Crystal; Symmetry; Case; Functional; Result
monoclinic Ge2Sn3C3; Pm; -; PET-MAD-S 1.6 (machine-learned potential); mean atomic volume 17.6 Å³/atom
tetragonal AlAgMg2S4; I-42m; (100)-oriented surface, 14.2 Å thick; r2SCAN meta-GGA; E_surf 0.94 J/m2